Computed values

Compound	Space group	Method	Mean linear thermal expansion at 300 K in the full quasi-harmonic approximation by PBEsol [10⁻⁶/K]
cubic YHO	F-43m	PBEsol, fully quasi-harmonic	9.0